InSb(P<sub>2</sub>O<sub>7</sub>)<sub>2</sub> [Pna2<sub>1</sub>] by DFT-HSE06 → electronic dielectric constant 2.68, optical index n 1.64, birefringence Δn 0.008, sub-bandgap reflectance 0.058, electronic part of the polarisability (α<sub>el</sub>) 22.0 Å³ per formula unit
Sn(SCN)F [Pnma] by DFT-HSE06 → electronic dielectric constant 3.86, optical index n 1.96, birefringence Δn 0.196, sub-bandgap reflectance 0.106, electronic part of the polarisability (α<sub>el</sub>) 11.3 Å³ per formula unit
NASICON-type LiTi<sub>2</sub>(PO<sub>4</sub>)<sub>3</sub> by DFT-HSE06 → electronic dielectric constant 3.29, optical index n 1.81, birefringence Δn 0.025, sub-bandgap reflectance 0.084, electronic part of the polarisability (α<sub>el</sub>) 22.6 Å³ per formula unit
Sr<sub>2</sub>HfS<sub>4</sub> [Pbam] by DFT-HSE06 → electronic dielectric constant 5.19, optical index n 2.28, birefringence Δn 0.166, sub-bandgap reflectance 0.152, electronic part of the polarisability (α<sub>el</sub>) 24.0 Å³ per formula unit